DFT results

When Sr<sub>2</sub>CrTaO<sub>6</sub> in Fm-3m (AFM, alternating (111) planes) is calculated with HSE06, the magnetic moment per atom is 0.0 Bohr magnetons per atom. When Na<sub>2</sub>SnCl<sub>6</sub> in Fm-3m is calculated with PBEsol, the electron band mass is 0.40 m₀.